Computed values

When the reaction Hf* + 4 F* + CH4(g) → Hf vacancy + HfF3(CH3)(g) + HF(g) at a top Hf atom (originally bonded to 6 F) on HfF$_4$ surface with ($\bar{1}$11) orientation (1.78 nm² slab cell) is calculated with rev-vdW-DF2//r2SCAN+rVV10 (remark: r2SCAN+rVV10 missed its lab check on which materials etch), the ΔE$_{overall}$ per atom removed is 4.55 eV.